{"compound": "Bi₂As₂Se₃Te₃", "space_group": "Cm, no. 8", "method": "PET-OMat-S+D3(BJ) (machine-learned potential)", "lowest ω_opt(Γ) (< 0 if imaginary) [1/cm]": 24.69}